Task: estimate the SCAN+rVV10 result for Ba2MgAs2 (space group Cmc21).
Answer: electron effective mass 0.43 electron masses

Task: estimate the DFT-PBEsol result for Cu2CdGeS3Se (space group Cm) (remark: doubtful: the gap is so narrow that the bands may be inverted).
Answer: electron effective mass 0.06 electron masses

Q: What does DFT-PBEsol give for Mg2Cd3S3Se2 (space group R3m)?
A: The electron effective mass is 0.14 electron masses.

Q: What does optB88-vdW give for YInCu2Sn2S6 (space group C2)?
A: The electron effective mass is 0.57 electron masses.

Q: What does rVV10 give for a nanosheet of As2O3 (space group C2) (2-layer)?
A: The electron effective mass is 1.69 electron masses.

Q: What does DFT (LDA) give for a nanosheet of ScTl5S4 (space group C2/m) (1L) (remark: doubtful: the gap is so narrow that the bands may be inverted)?
A: The electron effective mass is 0.25 electron masses.

Q: What does HISS give for a nanosheet of PbBi2Po4 (space group R-3m) (2-layer)?
A: The electron effective mass is 0.06 electron masses.

Task: estimate the DFT-r2SCAN result for Cd3Pb5Sn2Se4Te6 (space group C2) (remark: doubtful: the gap is so narrow that the bands may be inverted).
Answer: electron effective mass 0.23 electron masses